First-principles data

Q: What does r2SCAN+rVV10 give for the reaction PH2C(CH3)3(g) → PHC(CH3)3* + H* (dissociative adsorption) at neighbouring atoms of two dimers in one row (bare Si and bare Si) on 2×1 reconstruction of the clean Si(001) surface (2.36 nm² supercell) (remark: this method missed its lab check on barriers; the path was followed in a higher electronic state)?
A: The activation barrier (from the adsorbed state) is 0.54 eV, the transition-state energy (relative to the separated reactants) is -1.28 eV and the reverse barrier is 1.06 eV.

Task: estimate the HSE06-D3(BJ)//r2SCAN+rVV10 result for the reaction Hf(MeCp)2Me2 → Hf(MeCp)2Me* + Me* (Hf(MeCp)2Me2 = dimethylbis(methylcyclopentadienyl)hafnium) on a-HfO2 with an OH site density of 6.7 sites/nm² (surface cell area 1.19 nm²) (remark: r2SCAN+rVV10 missed its lab check on barriers; a lower path may exist; crowded by its periodic images; one patch of a glass that a learned potential made; other bonds change too).
Answer: activation barrier (from the adsorbed state) 1.56 eV

Q: What does ωB97M-V//r2SCAN+rVV10 give for the reaction O-TaCl4* + BH3 → O-TaHCl3* + BH2Cl (ligand swap with a co-reactant; following O-H* + TaCl5 → O-TaCl4* + HCl; the grafted Ta is bonded to one O and one OH of the surface) on hydroxylated (101) surface of α-cristobalite SiO2, 4.9 OH nm⁻², all single silanols (1.63 nm² supercell) (remark: not checked against measurements; the saddle may be that of another motion)?
A: The activation barrier (from the adsorbed state) is 0.98 eV, the transition-state energy (relative to the separated reactants) is 0.20 eV, the reverse barrier (from the adsorbed products) is 0.40 eV and the overall barrier (largest rise from any state to a later one, desorption included) is 1.27 eV.

Q: What does ωB97M-V//r2SCAN+rVV10 give for the reaction SiH2Cl2(g) + H* → SiHCl2* + H2(g) (exchange with a surface group; the two bonds swap partners) at a surface Ge atom on H/Ge(001)-(2×1) (2.56 nm² supercell) (remark: not checked against measurements; a lower path may exist)?
A: The activation barrier (from the adsorbed state) is 2.50 eV, the transition-state energy (relative to the separated reactants) is 2.15 eV, the reverse barrier (from the adsorbed products) is 2.69 eV and the overall barrier (largest rise from any state to a later one, desorption included) is 2.50 eV.

Q: What does HSE06-D3(BJ)//r2SCAN+rVV10 give for the reaction O-H* + PCl3 → O-PCl2* + HCl on a-Al2O3 with an OH site density of 7.2 sites/nm² (surface cell area 1.11 nm²) (remark: r2SCAN+rVV10 missed its lab check on barriers; a lower path may exist; includes a surface proton's move; one patch of a glass that a learned potential made; other bonds change too; the slab has a lower form)?
A: The activation barrier (from the adsorbed state) is 0.85 eV.

Task: estimate the r2SCAN+rVV10 result for the etch step CCl4(g) → CCl3 (near the surface, with no covalent bond to it) + Cl (on 1 Si), where the CCl3 is held as a cation (CCl4 breaking its C-Cl bond) on pristine β-Si3N4(0001) (cell area 1.50 nm²) (remark: not checked against measurements; no saddle was found; the barrier from the intact adsorbed state is unknown; the surface is metastable, as it has a lower form).
Answer: activation barrier (from the start of the path) 0.00 eV

Q: What does optB88-vdW//r2SCAN+rVV10 give for the reaction RuO4 → RuO3* + O* at a full inhibitor layer of butylphosphonic acid (bound by BuPO3H2 → PC4H10O3* + ½ H2; 5.4 per nm²) on clean (111) facet of Cu (surface cell area 1.48 nm²) (remark: not checked against measurements; a higher saddle may lie on the way; from a constrained structure, not a true saddle; the adsorbed precursor is ionized, so this holds only at about one per cell; the inhibitors move aside, over an unknown barrier)?
A: The activation barrier (from the adsorbed state) is 2.52 eV.

Q: What does RPBE//r2SCAN+rVV10 give for the ligand transfer F* + SiCl2(CH3)2 → Cl* + SiFCl(CH3)2, which hands Cl to a top Hf atom (originally bonded to 6 F) on HfF4 (100) (1.52 nm² supercell) (remark: r2SCAN+rVV10 missed its lab check on barriers)?
A: The activation barrier (from the adsorbed state) is 0.87 eV, the transition-state energy (relative to the separated reactants) is 1.23 eV, the reverse barrier (from the adsorbed products) is 0.88 eV and the overall barrier (largest rise from any state to a later one, desorption included) is 1.23 eV.

Q: What does HSE06-D3(BJ)//r2SCAN+rVV10 give for the reaction SiHCl3(g) → SiHCl2* + Cl* (dissociative adsorption; SiHCl2 goes to the Ge atom and Cl to the Si atom) at the two atoms of one dimer (bare Ge and bare Si) on otherwise H-covered Ge(001)-2×1 (2.56 nm² cell) (remark: r2SCAN+rVV10 missed its lab check on barriers)?
A: The activation barrier (from the adsorbed state) is 0.34 eV, the transition-state energy (relative to the separated reactants) is -0.30 eV, the reverse barrier is 2.04 eV and the overall barrier (largest rise from any state to a later one) is 0.34 eV.

Task: estimate the HSE06-D3(BJ)//r2SCAN+rVV10 result for the reaction N-AlMeCl* + NH2 → N-AlCl(CH2)* + NH3 (hydrogen abstraction by a radical; following N-H* + AlMe2Cl → N-AlMeCl* + CH4; the grafted Al is bonded to one N and one NH2 of the surface) on AlN(10-10), with one NH2 on each top Al and one H on each top N (0.93 nm² cell) (remark: not checked against measurements).
Answer: activation barrier (from the adsorbed state) 0.20 eV, transition-state energy (relative to the separated reactants) 0.00 eV, reverse barrier (from the adsorbed products) 0.74 eV and overall barrier (largest rise from any state to a later one, desorption included) 0.27 eV

Task: estimate the optB88-vdW//r2SCAN+rVV10 result for the reaction Ru(PhEt)(Et-chd) → Ru(PhEt)* + Et-chd* (Ru(PhEt)(Et-chd) = (1-ethyl-1,4-cyclohexadiene)(ethylbenzene)ruthenium) on bare Ru(0001) (1.01 nm² cell) (remark: r2SCAN+rVV10 missed its lab check on barriers; a higher saddle may lie on the way; crowded by its periodic images; the adsorbed molecule has a nearly broken bond).
Answer: activation barrier (from the adsorbed state) 0.97 eV

Task: estimate the r2SCAN+rVV10 result for the reaction Ru(EtCp)(NC4H4) → C11H12NRu* + H* (by C-H scission; Ru(EtCp)(NC4H4) = (ethylcyclopentadienyl)(pyrrolyl)ruthenium) on bare C54-TiSi2(001) (1.57 nm² cell) (remark: this method missed its lab check on barriers; the adsorbed molecule has a nearly broken bond; the slab has a lower form).
Answer: activation barrier (from the adsorbed state) 1.00 eV